intermetallic PdNi₃(0 1 0) (C2/m, No. 12), film 3.9 angstroms in thickness; DFT-PBEsol; magnetic moment per atom: 0.68 μ_B/atom